Relaxed structures from a DFT study of a Si dangling bond (backed by two Si and one Ge) near the interface of SiO2 on Si0.5Ge0.5(001) strained to Si

They can include metastable forms and reference structures, such as a clean host or a free molecule. Learned potentials proposed many of the starting structures, and made any amorphous part.

A reaction's end (Ge44H8O69Si89), relaxed in r2SCAN:
210
Lattice="10.8886 0 0 0 10.8886 0 0.5626 0.159 30.5215" pbc="T T T"
O 2.868 8.154 0.138
O 8.39 2.654 0.259
Si 4.412 4.136 0.628
Si 1.7 7.075 0.592
Si 3.941 9.317 0.622
Si 1.337 1.274 0.742
Si 7.292 1.528 0.763
Si 7.521 7.354 0.762
Si 9.165 9.109 0.773
Si 9.458 3.768 0.851
Si 2.81 5.384 1.869
Ge 5.63 8.227 1.939
Ge 5.734 2.792 2.05
Si 8.324 5.493 1.994
Ge 0.158 8.223 1.979
Si 2.824 10.877 2.008
Si 8.286 10.819 2.134
Ge 0.106 2.637 2.212
Ge 4.215 6.759 3.304
Ge 4.23 1.386 3.365
Si 1.543 4.087 3.41
Ge 9.721 6.785 3.435
Si 1.505 9.551 3.438
Si 7.032 4.155 3.474
Si 6.883 9.547 3.491
Ge 9.623 1.258 3.58
Si 2.889 8.17 4.747
Si 2.898 2.762 4.795
Ge 5.564 5.429 4.832
Si 8.312 8.187 4.799
Si 8.326 2.763 4.867
Ge 0.18 5.397 4.864
Ge 0.155 10.801 4.939
Ge 5.539 10.895 4.878
Ge 1.557 1.379 6.231
Si 4.203 4.082 6.242
Ge 1.578 6.818 6.222
Ge 6.98 6.819 6.227
Si 4.163 9.506 6.225
Ge 6.968 1.392 6.257
Si 9.672 4.065 6.267
Si 9.617 9.479 6.279
Si 2.876 5.42 7.647
Si 8.306 5.405 7.626
Ge 0.155 8.166 7.65
Ge 5.584 8.209 7.638
Si 2.845 10.849 7.633
Si 8.296 10.862 7.649
Ge 0.167 2.739 7.672
Ge 5.589 2.77 7.665
Ge 4.185 1.354 9.021
Ge 9.654 6.763 9.038
Ge 9.64 1.345 9.071
Si 1.553 4.079 9.059
Si 6.989 4.093 9.065
Ge 4.21 6.806 9.065
Si 1.515 9.527 9.053
Si 6.954 9.545 9.058
Si 8.304 8.167 10.4
Si 2.891 2.742 10.451
Si 8.309 2.752 10.476
Ge 5.608 5.415 10.477
Ge 11.037 5.379 10.459
Si 2.858 8.206 10.455
Ge 11.028 10.841 10.483
Ge 5.556 10.889 10.453
Ge 1.543 6.778 11.848
Si 9.599 9.479 11.822
Ge 1.564 1.356 11.86
Ge 6.917 1.401 11.879
Si 4.225 4.069 11.872
Si 9.666 4.063 11.888
Ge 7.01 6.813 11.873
Si 4.172 9.569 11.86
Ge 10.961 8.114 13.213
Ge 5.588 8.242 13.203
Si 8.221 10.803 13.178
Ge 11.07 2.724 13.27
Si 2.911 5.41 13.256
Si 8.344 5.412 13.29
Si 2.867 10.885 13.326
Ge 5.564 2.791 13.378
Ge 9.604 1.245 14.509
Ge 4.269 6.848 14.625
Si 1.459 9.441 14.558
Si 1.592 4.074 14.655
Si 7.022 4.144 14.746
Si 6.915 9.537 14.674
Ge 4.174 1.391 14.827
Ge 9.643 6.776 14.763
Si 10.936 10.716 15.865
Si 8.373 2.654 15.973
Si 2.803 8.164 15.969
Ge 11.13 5.382 16.095
Ge 5.816 5.707 16.119
Si 8.266 8.232 16.081
Si 3.023 2.991 16.218
Ge 5.616 10.879 16.183
O 1.085 0.879 16.576
Si 10.082 3.603 17.247
Si 7.315 1.156 17.425
Si 4.234 4.595 17.356
Si 1.833 6.575 17.395
Si 3.977 9.594 17.366
Si 9.44 9.745 17.372
Si 0.808 1.998 17.717
O 2.301 2.65 17.71
Ge 6.943 7.178 17.771
O 3.072 5.629 17.91
O 8.414 10.921 17.919
H 3.062 10.546 18.055
O 5.015 3.959 18.635
H 9.665 3.991 18.606
O 6.805 1.99 18.734
O 1.12 7.202 18.718
O 10.002 8.953 18.698
Si 5.339 8.546 18.897
O 11.222 1.204 19.045
Si 6.325 3.392 19.385
O 7.553 4.46 19.401
Si 10.644 7.659 19.446
O 9.604 6.402 19.46
Si 8.02 6.014 19.631
O 5.939 9.843 19.734
O 4.761 7.52 20.051
Si 10.933 1.238 20.632
O 5.857 3.107 20.89
O 11.052 8.127 20.941
O 9.342 1.182 20.994
O 0.681 2.608 21.174
O 7.736 6.315 21.213
Si 5.644 10.409 21.23
O 0.709 10.774 21.247
O 4.649 0.79 21.287
O 3.267 2.986 21.52
Si 4.721 2.345 21.743
Si 4.573 7.667 21.66
O 7.044 10.903 21.843
O 1.585 4.977 21.927
Si 10.939 9.435 21.886
O 3.047 7.272 22.02
Si 8.602 0.253 22.111
Si 1.788 3.355 22.075
O 4.944 9.198 22.062
O 9.356 9.709 22.128
O 5.534 6.67 22.486
Si 7.03 6.089 22.657
Si 2.331 6.081 22.848
O 6.998 4.53 23.114
O 5.216 2.517 23.279
O 0.789 9.169 23.289
O 8.751 0.957 23.55
O 1.53 2.821 23.575
O 3.474 5.242 23.629
O 7.766 6.923 23.829
O 1.352 6.709 23.966
Si 6.22 3.494 24.098
H 1.989 3.223 24.319
Si 0.672 8.084 24.476
O 10.024 7.776 24.788
Si 8.104 1.204 25.002
O 7.229 2.565 24.951
O 5.366 4.372 25.16
Si 3.937 5.112 25.161
Si 8.586 7.205 25.191
O 7.18 10.81 25.417
O 2.779 4.183 25.826
O 4.048 6.569 25.837
O 1.362 8.667 25.801
O 9.339 1.419 26.024
O 8.753 5.816 26.025
O 7.859 8.33 26.101
O 5.382 8.869 26.221
Si 6.85 9.556 26.4
H 2.895 10.593 26.369
O 0.782 2.675 26.672
Si 4.537 7.666 26.926
Si 2.176 9.458 26.957
Si 10.173 2.224 27.144
Si 2.066 3.544 27.128
H 10.151 8.615 27.162
O 9.364 3.596 27.477
Si 8.99 5.177 27.495
O 3.237 8.378 27.58
H 9.802 8.498 27.801
O 3.153 2.598 27.856
O 5.302 4.168 27.915
O 6.934 10.158 27.913
O 5.432 6.852 28.016
O 1.667 4.761 28.103
O 1.176 10.025 28.098
O 5.435 1.459 28.241
O 10.212 5.988 28.213
O 7.621 5.359 28.331
O 10.36 1.192 28.385
Si 4.61 2.821 28.519
Si 6.037 5.46 28.592
Si 6.19 0.226 28.99
Si 0.615 5.508 29.071
Si 11.06 10.799 29.102
O 9.961 9.775 29.728
O 1.417 6.716 29.791
O 5.112 10.218 29.81
H 7.788 7.284 29.851
O 7.277 0.897 29.975
O 4.48 3.116 30.108
O 10.957 4.439 30.142
O 5.765 5.393 30.198
H 2.471 2.354 30.285
O 0.972 0.388 30.414

A reaction's end (Ge44H8O69Si89), relaxed in r2SCAN:
210
Lattice="10.8886 0 0 0 10.8886 0 0.5626 0.159 30.5215" pbc="T T T"
O 2.86 8.188 0.14
O 8.35 2.696 0.257
Si 4.412 4.155 0.59
Si 1.704 7.083 0.554
Si 3.917 9.357 0.641
Si 1.303 1.278 0.692
Si 7.28 1.556 0.792
Si 9.391 3.842 0.835
Si 7.4 7.429 0.839
Si 9.085 9.159 0.813
Si 2.815 5.413 1.85
Ge 0.113 8.224 1.934
Si 2.783 0.026 2.001
Ge 5.689 2.805 2.044
Si 8.249 5.538 2.009
Ge 5.553 8.291 2.024
Ge 0.075 2.682 2.147
Si 8.265 10.875 2.181
Ge 4.173 6.778 3.337
Ge 4.199 1.4 3.371
Si 1.528 4.105 3.376
Ge 9.691 6.805 3.427
Si 1.464 9.556 3.408
Si 6.984 4.173 3.476
Si 6.858 9.596 3.531
Ge 9.628 1.317 3.58
Si 2.868 2.785 4.788
Ge 0.159 5.411 4.843
Ge 5.534 5.448 4.847
Si 2.841 8.193 4.753
Si 8.293 8.211 4.805
Ge 5.507 0.042 4.906
Si 8.301 2.795 4.867
Ge 0.138 10.822 4.924
Ge 1.538 1.395 6.226
Si 4.169 4.101 6.247
Ge 1.538 6.835 6.223
Ge 6.96 6.84 6.23
Si 4.129 9.524 6.229
Ge 6.946 1.427 6.266
Si 9.651 4.091 6.263
Si 9.596 9.51 6.277
Si 2.845 5.441 7.649
Si 8.287 5.428 7.629
Ge 5.558 8.227 7.638
Si 2.822 10.87 7.639
Ge 0.142 2.754 7.665
Ge 5.563 2.799 7.673
Ge 11.014 8.19 7.651
Si 8.271 10.886 7.652
Ge 4.166 1.372 9.026
Ge 9.631 6.785 9.043
Ge 9.619 1.364 9.073
Si 1.528 4.093 9.058
Si 6.969 4.116 9.07
Ge 4.187 6.822 9.066
Si 1.492 9.544 9.057
Si 6.931 9.563 9.058
Si 8.28 8.185 10.404
Si 2.869 2.758 10.453
Si 8.289 2.769 10.478
Ge 5.587 5.435 10.482
Ge 11.016 5.395 10.46
Si 2.839 8.223 10.457
Ge 5.537 10.904 10.457
Ge 11.006 10.857 10.487
Ge 1.526 6.79 11.85
Si 9.579 9.493 11.827
Ge 1.545 1.371 11.863
Ge 6.901 1.414 11.882
Si 4.207 4.082 11.874
Si 9.647 4.078 11.892
Ge 6.991 6.829 11.879
Si 4.155 9.583 11.864
Ge 10.943 8.124 13.214
Ge 5.571 8.258 13.21
Si 8.204 10.817 13.184
Ge 11.052 2.738 13.274
Si 2.895 5.423 13.26
Si 8.326 5.426 13.294
Si 2.849 10.898 13.329
Ge 5.547 2.803 13.38
Ge 9.589 1.255 14.515
Ge 4.256 6.857 14.63
Si 1.443 9.449 14.559
Si 1.578 4.084 14.659
Si 6.901 9.548 14.683
Ge 4.161 1.4 14.83
Si 7.008 4.153 14.751
Ge 9.631 6.784 14.768
Si 10.923 10.725 15.869
Si 8.36 2.663 15.981
Si 2.787 8.172 15.969
Ge 11.115 5.387 16.103
Ge 5.806 5.715 16.124
Si 8.258 8.243 16.087
Si 3.013 3.002 16.22
Ge 5.601 10.89 16.19
O 1.077 0.89 16.57
Si 10.073 3.604 17.259
Si 7.302 1.164 17.434
Si 4.224 4.605 17.361
Si 1.82 6.583 17.397
Si 3.962 9.597 17.367
Si 9.432 9.755 17.383
Si 0.803 1.997 17.722
O 2.294 2.656 17.713
Ge 6.942 7.179 17.775
O 3.06 5.639 17.913
O 8.403 10.931 17.926
H 3.05 10.544 18.068
O 5.005 3.969 18.641
H 9.657 3.994 18.618
O 6.794 1.999 18.743
O 1.109 7.213 18.72
O 9.991 8.963 18.712
Si 5.333 8.541 18.886
O 11.236 1.186 19.047
Si 6.316 3.404 19.391
O 7.545 4.471 19.407
O 9.597 6.41 19.469
Si 10.637 7.667 19.455
Si 8.014 6.021 19.651
O 5.937 9.837 19.719
O 4.766 7.512 20.043
Si 10.947 1.217 20.634
O 5.853 3.127 20.899
O 9.354 1.158 20.985
O 11.053 8.122 20.951
O 0.694 2.587 21.176
O 7.748 6.304 21.241
Si 5.651 10.399 21.216
O 4.67 0.789 21.276
O 0.724 10.759 21.262
O 3.275 2.957 21.56
Si 4.575 7.662 21.65
Si 4.739 2.335 21.756
O 7.058 10.871 21.826
O 1.605 4.96 21.904
Si 10.952 9.423 21.907
O 3.05 7.264 22.006
O 4.941 9.195 22.049
Si 8.609 0.24 22.107
Si 1.79 3.341 22.082
O 9.372 9.702 22.157
O 5.534 6.669 22.482
Si 7.029 6.099 22.685
Si 2.347 6.063 22.828
O 7 4.547 23.171
O 5.262 2.487 23.284
O 0.803 9.145 23.308
O 8.733 0.968 23.534
O 1.502 2.839 23.589
O 3.495 5.234 23.616
O 1.362 6.672 23.947
O 7.737 6.971 23.854
Si 6.232 3.476 24.128
H 1.925 3.278 24.333
Si 0.692 8.041 24.48
O 10.048 7.722 24.794
Si 8.13 1.192 25.006
O 7.245 2.551 24.986
O 5.333 4.315 25.182
Si 3.938 5.115 25.155
Si 8.602 7.189 25.202
O 7.241 10.784 25.451
O 2.73 4.26 25.833
O 4.104 6.571 25.819
O 1.405 8.586 25.807
O 9.403 1.394 25.983
O 8.716 5.759 25.975
O 7.975 8.323 26.187
O 5.465 8.84 26.238
Si 6.926 9.533 26.444
H 2.817 10.579 26.474
O 0.842 2.634 26.682
Si 4.601 7.643 26.93
Si 2.16 9.378 26.998
Si 10.221 2.186 27.122
Si 2.139 3.491 27.126
O 9.385 3.543 27.447
Si 9.077 5.139 27.429
O 3.293 8.348 27.586
O 3.319 2.559 27.707
O 5.502 4.131 27.91
O 10.439 5.901 27.924
O 5.514 6.812 27.996
O 6.99 10.129 27.958
O 1.073 9.834 28.121
O 5.533 1.446 28.265
O 1.792 4.574 28.261
O 10.394 1.143 28.354
O 7.782 5.413 28.375
Si 4.717 2.821 28.478
Si 6.176 5.452 28.595
Si 6.241 0.201 29.025
Si 0.694 5.478 29.013
Si 11.03 10.733 29.1
H 9.987 7.435 29.478
O 1.546 6.672 29.704
O 9.871 9.802 29.754
O 5.135 10.216 29.83
H 7.614 7.399 29.935
O 7.316 0.859 30.027
O 4.456 3.165 30.045
O 10.816 4.582 30.105
H 10.041 7.117 30.146
H 2.448 2.328 30.207
O 5.847 5.378 30.192
O 0.994 0.329 30.379

A reaction's end (Ge44H8O69Si89), relaxed in HSE06:
210
Lattice="10.8886 0 0 0 10.8886 0 0.5626 0.159 30.5215" pbc="T T T"
O 2.876 8.147 0.156
O 8.387 2.658 0.279
Si 4.417 4.148 0.633
Si 1.708 7.069 0.604
Si 3.946 9.311 0.639
Si 1.344 1.256 0.749
Si 7.292 1.528 0.772
Si 7.533 7.352 0.784
Si 9.175 9.112 0.78
Si 9.457 3.766 0.868
Si 2.822 5.389 1.882
Si 8.327 5.49 2.014
Ge 0.162 8.219 1.988
Ge 5.638 8.222 1.952
Si 2.82 10.861 2.024
Ge 5.73 2.79 2.055
Si 8.288 10.817 2.138
Ge 0.116 2.629 2.215
Ge 4.221 6.76 3.318
Ge 4.226 1.382 3.37
Si 1.552 4.085 3.413
Ge 9.725 6.784 3.446
Si 7.031 4.152 3.481
Si 1.506 9.542 3.453
Si 6.889 9.547 3.497
Ge 9.626 1.256 3.584
Si 2.899 2.76 4.8
Ge 5.566 5.426 4.84
Si 2.892 8.167 4.757
Si 8.315 8.187 4.803
Si 8.327 2.762 4.869
Ge 0.186 5.392 4.867
Ge 0.154 10.797 4.946
Ge 5.541 10.894 4.881
Ge 1.558 1.378 6.234
Si 4.202 4.079 6.247
Ge 1.582 6.812 6.228
Ge 6.984 6.818 6.231
Si 4.164 9.506 6.229
Ge 6.971 1.39 6.259
Si 9.672 4.063 6.267
Si 9.616 9.477 6.284
Si 8.309 5.402 7.625
Ge 0.156 8.163 7.649
Ge 5.585 8.208 7.639
Si 2.847 10.846 7.634
Ge 0.166 2.737 7.672
Ge 5.591 2.769 7.664
Si 2.879 5.415 7.652
Si 8.296 10.859 7.651
Ge 4.186 1.353 9.02
Ge 9.654 6.761 9.037
Ge 9.639 1.345 9.071
Si 1.554 4.077 9.059
Si 6.992 4.091 9.063
Ge 4.21 6.806 9.066
Si 1.516 9.525 9.05
Si 6.955 9.544 9.058
Si 2.891 2.741 10.448
Si 8.304 8.166 10.396
Si 8.308 2.751 10.474
Ge 5.61 5.414 10.473
Ge 11.039 5.379 10.457
Si 2.856 8.207 10.453
Ge 11.029 10.838 10.479
Ge 5.558 10.888 10.451
Ge 1.542 6.778 11.848
Si 9.598 9.477 11.816
Ge 1.565 1.353 11.854
Ge 6.917 1.401 11.879
Si 4.224 4.068 11.864
Si 9.663 4.064 11.881
Ge 7.01 6.813 11.868
Si 4.168 9.57 11.854
Si 2.914 5.408 13.248
Ge 10.958 8.117 13.211
Ge 5.583 8.242 13.193
Si 8.223 10.797 13.171
Ge 11.068 2.724 13.257
Si 8.342 5.411 13.282
Si 2.866 10.883 13.321
Ge 5.558 2.791 13.373
Ge 9.608 1.244 14.498
Si 1.592 4.072 14.639
Ge 4.266 6.847 14.619
Si 1.461 9.444 14.556
Si 7.018 4.146 14.735
Si 6.91 9.535 14.662
Ge 4.169 1.389 14.822
Ge 9.636 6.777 14.755
Si 10.932 10.715 15.859
Si 8.37 2.653 15.95
Si 2.802 8.163 15.963
Ge 11.13 5.381 16.071
Ge 5.815 5.708 16.111
Si 8.249 8.226 16.071
Si 3.011 2.991 16.207
Ge 5.615 10.876 16.171
O 1.07 0.863 16.599
Si 10.075 3.605 17.219
Si 4.227 4.593 17.341
Si 9.427 9.74 17.348
Si 7.316 1.159 17.406
Si 1.829 6.57 17.381
Si 3.979 9.591 17.358
Si 0.796 2.004 17.713
O 2.287 2.654 17.692
Ge 6.936 7.174 17.772
O 3.067 5.628 17.892
O 8.413 10.923 17.892
H 3.065 10.546 18.041
O 5.017 3.958 18.613
H 9.645 4.01 18.568
O 6.808 2.001 18.706
O 1.105 7.194 18.697
O 9.992 8.94 18.663
Si 5.333 8.547 18.898
O 11.209 1.247 19.058
Si 6.32 3.392 19.369
O 7.545 4.461 19.401
Si 10.637 7.66 19.426
O 9.597 6.406 19.461
Si 8.018 6.01 19.635
O 5.929 9.842 19.733
O 4.757 7.527 20.053
Si 10.925 1.257 20.642
O 5.84 3.098 20.867
O 11.052 8.148 20.909
O 9.338 1.196 21.01
O 0.672 2.618 21.199
O 7.742 6.304 21.218
Si 5.641 10.408 21.227
O 0.703 10.788 21.238
O 4.645 0.786 21.285
O 3.259 2.977 21.525
Si 4.714 2.34 21.733
Si 4.577 7.671 21.66
O 7.043 10.899 21.833
O 1.591 4.977 21.945
Si 10.935 9.445 21.864
O 3.057 7.268 22.021
Si 8.597 0.252 22.11
Si 1.788 3.357 22.09
O 4.943 9.202 22.062
O 9.354 9.712 22.106
O 5.548 6.686 22.483
Si 7.036 6.092 22.662
Si 2.336 6.087 22.855
O 6.984 4.537 23.12
O 5.219 2.515 23.262
O 0.78 9.172 23.266
O 8.743 0.931 23.558
O 1.538 2.822 23.588
O 3.475 5.254 23.642
O 7.777 6.916 23.836
O 1.356 6.726 23.962
Si 6.212 3.489 24.091
H 1.984 3.233 24.333
Si 0.672 8.1 24.462
O 10.029 7.786 24.785
O 7.226 2.561 24.933
Si 8.1 1.204 25.003
O 5.349 4.344 25.16
Si 3.935 5.107 25.17
Si 8.595 7.215 25.193
O 7.177 10.82 25.439
O 2.766 4.195 25.834
O 4.068 6.558 25.846
O 1.365 8.697 25.777
O 9.336 1.436 26.017
O 8.77 5.835 26.036
O 7.869 8.346 26.096
O 5.392 8.86 26.232
Si 6.851 9.56 26.411
H 2.906 10.603 26.374
O 0.784 2.674 26.681
Si 4.54 7.661 26.93
Si 2.178 9.466 26.945
Si 10.172 2.228 27.142
Si 2.063 3.547 27.135
H 10.151 8.597 27.174
O 9.371 3.603 27.475
Si 8.998 5.184 27.5
O 3.231 8.375 27.56
H 9.82 8.471 27.821
O 3.161 2.611 27.856
O 5.321 4.164 27.925
O 6.919 10.16 27.924
O 5.424 6.848 28.028
O 1.658 4.752 28.118
O 1.173 10.025 28.085
O 10.216 5.986 28.23
O 5.426 1.462 28.271
O 7.626 5.37 28.327
O 10.355 1.183 28.372
Si 4.612 2.831 28.529
Si 6.044 5.462 28.598
Si 6.186 0.228 29.007
Si 0.616 5.504 29.088
Si 11.063 10.798 29.094
O 9.975 9.774 29.737
O 1.43 6.7 29.809
O 5.119 10.221 29.837
H 7.804 7.269 29.876
O 7.277 0.898 29.986
O 4.465 3.144 30.111
O 10.951 4.447 30.162
O 5.779 5.393 30.202
H 2.52 2.329 30.313
O 0.982 0.396 30.394

A reaction's end (Ge44H8O69Si89), relaxed in HSE06:
210
Lattice="10.8886 0 0 0 10.8886 0 0.5626 0.159 30.5215" pbc="T T T"
O 2.87 8.178 0.158
O 8.354 2.696 0.274
Si 4.415 4.164 0.602
Si 1.717 7.075 0.57
Si 1.31 1.258 0.704
Si 3.924 9.347 0.657
Si 7.282 1.555 0.793
Si 9.404 3.83 0.85
Si 9.102 9.157 0.819
Si 7.425 7.42 0.854
Si 2.826 5.415 1.871
Ge 0.124 8.22 1.947
Ge 5.692 2.802 2.049
Si 8.264 5.529 2.023
Ge 5.567 8.279 2.026
Si 2.781 10.895 2.016
Ge 0.088 2.668 2.159
Si 8.268 10.871 2.179
Ge 4.183 6.777 3.349
Ge 4.199 1.395 3.373
Si 1.538 4.1 3.384
Ge 9.7 6.802 3.438
Si 1.471 9.545 3.426
Si 6.991 4.168 3.482
Si 6.867 9.59 3.53
Ge 9.629 1.309 3.586
Si 2.874 2.781 4.793
Ge 0.168 5.404 4.849
Si 2.85 8.188 4.764
Si 8.299 8.21 4.806
Ge 5.512 0.037 4.904
Si 8.306 2.792 4.869
Ge 5.542 5.443 4.853
Ge 0.14 10.815 4.931
Ge 1.542 1.391 6.229
Si 4.174 4.097 6.25
Ge 1.547 6.828 6.229
Ge 6.967 6.837 6.232
Si 4.135 9.523 6.233
Ge 6.951 1.421 6.266
Si 9.655 4.087 6.264
Si 9.597 9.504 6.282
Si 8.294 5.423 7.628
Ge 5.563 8.225 7.638
Si 2.827 10.865 7.64
Ge 0.145 2.751 7.666
Ge 5.569 2.794 7.671
Si 2.852 5.434 7.652
Ge 11.019 8.185 7.65
Si 8.275 10.881 7.652
Ge 4.17 1.369 9.024
Ge 9.635 6.781 9.042
Ge 9.621 1.361 9.072
Si 1.533 4.089 9.058
Si 6.975 4.112 9.066
Ge 4.191 6.82 9.066
Si 1.497 9.54 9.053
Si 6.936 9.56 9.057
Si 2.873 2.756 10.449
Si 8.283 8.183 10.399
Si 8.291 2.767 10.475
Ge 5.592 5.431 10.476
Ge 11.021 5.393 10.457
Si 2.84 8.222 10.454
Ge 5.542 10.902 10.454
Ge 11.01 10.853 10.481
Ge 1.529 6.79 11.849
Si 9.581 9.49 11.819
Ge 1.55 1.366 11.856
Ge 6.903 1.413 11.881
Si 4.209 4.08 11.866
Si 9.648 4.077 11.883
Ge 6.994 6.827 11.873
Si 4.153 9.583 11.857
Ge 10.943 8.126 13.21
Ge 5.569 8.256 13.198
Si 8.208 10.81 13.175
Ge 11.054 2.736 13.26
Si 2.901 5.42 13.251
Si 8.328 5.423 13.284
Si 2.852 10.895 13.323
Ge 5.545 2.802 13.374
Ge 9.595 1.254 14.501
Si 1.581 4.081 14.642
Ge 4.256 6.856 14.622
Si 1.447 9.452 14.555
Si 7.008 4.155 14.738
Si 6.899 9.545 14.669
Ge 4.158 1.398 14.825
Ge 9.626 6.785 14.759
Si 10.922 10.724 15.86
Si 8.36 2.662 15.955
Si 2.789 8.171 15.962
Ge 11.118 5.386 16.077
Ge 5.808 5.717 16.115
Si 8.243 8.237 16.075
Si 3.003 3 16.209
Ge 5.603 10.886 16.177
O 1.065 0.874 16.59
Si 10.068 3.607 17.229
Si 4.22 4.602 17.345
Si 7.306 1.167 17.411
Si 1.819 6.577 17.381
Si 3.967 9.595 17.36
Si 9.421 9.75 17.356
Si 0.792 2.005 17.715
O 2.281 2.66 17.695
Ge 6.936 7.178 17.775
O 3.059 5.636 17.894
O 8.404 10.932 17.897
H 3.055 10.545 18.052
O 5.01 3.969 18.618
H 9.638 4.012 18.578
O 6.801 2.012 18.712
O 1.098 7.204 18.697
O 9.985 8.95 18.673
Si 5.328 8.546 18.89
O 11.219 1.23 19.055
Si 6.314 3.404 19.374
O 7.54 4.473 19.408
Si 10.633 7.669 19.432
O 9.593 6.415 19.468
Si 8.015 6.018 19.652
O 5.924 9.843 19.721
O 4.762 7.523 20.048
Si 10.937 1.243 20.64
O 5.84 3.113 20.874
O 11.057 8.147 20.916
O 9.349 1.183 21.003
O 0.685 2.607 21.19
O 7.753 6.301 21.24
Si 5.646 10.404 21.218
O 0.715 10.78 21.249
O 4.66 0.787 21.282
O 3.268 2.961 21.551
Si 4.729 2.337 21.742
Si 4.582 7.669 21.654
O 7.054 10.882 21.816
O 1.61 4.968 21.922
Si 10.946 9.439 21.879
O 3.061 7.266 22.012
Si 8.603 0.244 22.104
Si 1.792 3.349 22.089
O 4.945 9.2 22.054
O 9.366 9.708 22.122
O 5.55 6.685 22.482
Si 7.039 6.105 22.684
Si 2.349 6.076 22.838
O 6.995 4.553 23.164
O 5.253 2.501 23.265
O 0.788 9.156 23.281
O 8.729 0.937 23.545
O 1.516 2.837 23.591
O 3.492 5.251 23.631
O 1.36 6.698 23.943
O 7.755 6.963 23.855
Si 6.226 3.479 24.113
H 1.942 3.268 24.335
Si 0.689 8.068 24.465
O 10.051 7.749 24.797
Si 8.117 1.191 25.005
O 7.237 2.548 24.958
O 5.332 4.311 25.175
Si 3.937 5.106 25.164
Si 8.61 7.206 25.204
O 7.221 10.795 25.463
O 2.737 4.233 25.828
O 4.099 6.554 25.842
O 1.409 8.634 25.777
O 9.382 1.411 25.986
O 8.739 5.787 25.99
O 7.969 8.341 26.176
O 5.46 8.829 26.243
Si 6.911 9.539 26.448
H 2.833 10.601 26.479
O 0.834 2.622 26.68
Si 4.589 7.64 26.936
Si 2.16 9.4 26.984
Si 10.211 2.19 27.122
Si 2.122 3.489 27.123
O 9.399 3.562 27.446
Si 9.069 5.152 27.442
O 3.278 8.355 27.57
O 3.29 2.568 27.74
O 5.47 4.135 27.92
O 10.399 5.929 27.991
O 5.492 6.815 28.012
O 6.96 10.138 27.959
O 1.07 9.852 28.102
O 1.752 4.595 28.222
O 10.378 1.139 28.347
O 5.505 1.455 28.294
O 7.752 5.402 28.359
Si 4.691 2.829 28.499
Si 6.152 5.452 28.599
Si 6.228 0.21 29.037
Si 0.683 5.478 29.034
Si 11.028 10.736 29.092
H 9.986 7.353 29.604
O 1.563 6.649 29.728
O 9.89 9.788 29.759
H 7.657 7.374 29.948
O 5.138 10.222 29.856
O 7.311 0.869 30.027
O 4.439 3.185 30.061
O 10.843 4.559 30.128
H 2.489 2.308 30.244
O 5.845 5.379 30.197
H 10.138 7.105 30.29
O 0.993 0.341 30.363
